Calculated properties

Calculations on a shorted capacitor of polar (Pca21) Hf0.5Zr0.5O2 (111) between Ir(111) electrodes (6 cation planes thick, ordered alloy, fcc Ir strained to fit the film, abrupt single-domain model, polarization counted from cubic fluorite, with 1/2 O added for each outermost cation at its top interface, polarized toward the top interface) with PBEsol on r2SCAN+rVV10 geometries (remark: the same calculation in HSE06 missed its lab check) yield an electron barrier (interface that the polarization points away from) of 1.89 eV, an electron barrier (interface that the polarization points toward) of 2.28 eV, a hole barrier (interface that the polarization points away from) of 2.15 eV and a hole barrier (interface that the polarization points toward) of 1.76 eV. With HSE06 on r2SCAN geometries, we obtain for a Zn atom (bonded to 4 O; 3.44 Å from the defect) at interstitial H (charge -1; as a hydroxyl; nearest metals Ga at 2.4 Å, Ga at 2.5 Å, Ga at 2.5 Å, Ga at 2.7 Å and Ga at 2.9 Å) in amorphous Ga-Zn mixed oxide with a molar Ga-to-Zn ratio of 5:1 (remark: such values missed their lab check; a learned potential made the glass; metals trap two of the electrons; includes a lasting rearrangement of the glass) a quadrupole coupling C_Q of ⁶⁷Zn of 17.5 MHz. With r2SCAN ΔSCF, we obtain for the phosphorus-vacancy pair (PSi–VSi) in hafnium(IV) silicate in I4<sub>1</sub>/amd (charge -3, atom: P with 4 O at 1.53 to 1.54 Å, part of the defect) (remark: such values missed their lab check, which had only other elements) a core-level P 2p binding-energy shift (relative to P on Si's site at charge +1) of -1.01 eV, an initial-state part of the P 2p shift (relative to P on Si's site at charge +1) of -1.02 eV and a final-state (screening) part of the P 2p shift (relative to P on Si's site at charge +1) of 0.01 eV. Calculations on (Sr, Zr) co-substituted perovskite BaTiO<sub>3</sub> (4 Sr on Ba sites and 4 Zr on Ti sites per 8 formula units) (single quasirandom supercell with P1 symmetry at zero stress) with r2SCAN+rVV10 (remark: not checked against measurements) yield a share of O in the valence band edge of 0.97, a share of Ti in the conduction band edge of 0.81, a share of Zr in the conduction band edge of 0.09 and a share of O in the conduction band edge of 0.08. Calculations on an excess boron atom in a-Ta<sub>36</sub>Si<sub>14</sub>N<sub>50</sub> (in one cell, at the most stable site, with nearby atoms Si 2.05, Si 2.15, Ta 2.29, Ta 2.44, Ta 2.59, Ta 2.63, Ta 2.69, Ta 2.92 Å away) with r2SCAN (remark: a learned potential made the glass) yield a Bader charge of B of -1.58 e, a rough partial volume of B of -2.3 Å³ and a largest displacement of a host atom (one of Si) of 0.81 Å. Calculations on Be on In's site next to a vacancy of P in zinc-blende InP in F-43m (charge +2) with r2SCAN (remark: such values missed their lab check, which had only other elements; one k-point can split like atoms by about 0.3 eV) yield an initial-state P 2p binding-energy shift from the perfect crystal (mean over 3 atoms 2.8 Å from the defect's centre) of 0.27 eV, an initial-state In 3d binding-energy shift from the perfect crystal (mean over 3 atoms 3.9 Å from the defect's centre) of 1.09 eV, an initial-state In 3d binding-energy shift from the perfect crystal (mean over 6 atoms 4.2 Å from the defect's centre) of 0.44 eV, an initial-state P 2p binding-energy shift from the perfect crystal (mean over 2 atoms 4.5 Å from the defect's centre) of 0.61 eV, an initial-state In 3d binding-energy shift from the perfect crystal (mean over 2 atoms 4.9 Å from the defect's centre) of 0.29 eV and an initial-state In 3d binding-energy shift from the perfect crystal (one atom 5.0 Å from the defect's centre) of 0.29 eV. With PBEsol on r2SCAN geometries, we obtain for a primary Si recoil in disilicon dinitride oxide (sinoite-type, a > b > c, 3 N + 1 O coordinated site, 200 atoms, T = 0 K, recoil ~3° off a bond line and tilted toward that bonded atom, 3° off the closest bond, 97° to the c axis, passing 0.1 Å from the O atom 1.6 Å ahead, one run with a 32.6 eV recoil) (remark: not checked against measurements) an energy stored in the relaxed damage of 6.72 eV. Calculations on gaseous Mn(CO)2(PH3) (name: dicarbonyl(phosphine)manganese) with ωB97M-V//ωB97X-D3(BJ) (remark: not checked against measurements) yield an adiabatic ionization energy of 5.55 eV. Calculations on the carbon-zinc pair (CO–ZnAl) in corundum (aluminium oxide) (charge -1, spin 1, about C1 symmetry, nucleus: Al with 5 O at 1.87 to 2.01 Å and 1 C at 1.91 Å, 1.91 Å from the atom with the most spin) with HSE06 (remark: the isotropic part lacks core polarization) yield an isotropic ²⁷Al hyperfine coupling a of -25.2 MHz and an axial ²⁷Al hyperfine coupling b (A∥ = a + 2b) of 1.29 MHz. With optB88-vdW on rev-vdW-DF2 geometries, we obtain for an ordered monolayer of the phosphonic acid C10H6F17O3P (R-PO(OH)2 → RPO3H* + ½ H2, R = 1H,1H,2H,2H-perfluorodecyl) on bare Co(0001) surface (surface density 3.17 molecules per nm², 1 in each cell) (remark: this kind of calculation missed its lab check; such changes were mostly too negative; noisy by about 0.05 eV) a change in work function on coating of 0.05 eV. With ωB97M-V//ωB97X-D3(BJ), we obtain for the gas-phase protolysis Ni(CH2CHCH2)Cp + CH3CH(CH3)OH → Ni(CH3CH(CH3)O)Cp + CH3CHCH2 (remark: this method missed its lab check on activation energies; spin-contaminated) an activation enthalpy at 298 K (from separated reactants, singlet path) of 68.8 kJ/mol. With PBEsol, we obtain for AlN:Be,Sn (25 and 25 cat%, respectively), layered hexagonal structure with the layers fixed flat (cell and ions relaxed to zero stress, single Al<sub>24</sub>Be<sub>12</sub>Sn<sub>12</sub>N<sub>48</sub> SQS cell) (remark: not checked against measurements) an energy relative to the wurtzite phase of 280.0 meV per formula unit. Calculations on interstitial C at the coincidence interface of Si-terminated CoSi2(111) with bcc Ta(110) (one solute per 1.22 nm² of interface, lattice-matched at 5:8 surface cells with a 24.7° twist, mismatch strain of 0.5% and -1.5% taken up by Ta) with RPBE (remark: not checked against measurements; an idealized interface, with no sites tried inside the Ta; it's nearly two separate defects in one place) yield a segregation energy from its most stable form, which pushes one Co off its site into an interstice, in bulk CoSi2 (negative if bound) (most stable site) of -2.96 eV. With r2SCAN with semicore states, we obtain for an O atom (bonded to 2 In and 2 Zn at 2.03 to 2.21 Å) in amorphous In-Zn mixed oxide with a molar In-to-Zn ratio of 2:1 (undefected host, quenched structure no. 4) (remark: such values missed their lab check; a learned potential made the glass) a quadrupole coupling C_Q of ¹⁷O of 3.40 MHz. Calculations on Al,Ti-codoped polar orthorhombic (Pca2_1) Hf<sub>0.5</sub>Zr<sub>0.5</sub>O<sub>2</sub> with Al on 6.25% and Ti on 3.12% of the cation sites and compensating vacancies on 1.56% of the O sites (σ = 0, Zr<sub>15</sub>Hf<sub>14</sub>Al<sub>2</sub>TiO<sub>63</sub> SQS (one configuration), homogeneous P reversal through Pbcm, O anions traversing the metal planes) with r2SCAN+rVV10 yield a mean travel of the anions relative to the cations of 0.783 Å and an effective charge of an anion over its travel of -2.02 e. Calculations on the reaction HCOOH* → COOH* + H* on Ru(0001) precovered with 11.8 F per nm² (1.02 nm² cell) with RPBE//rev-vdW-DF2 (remark: not checked against measurements) yield a reaction energy (each species adsorbed separately) of 1.31 eV.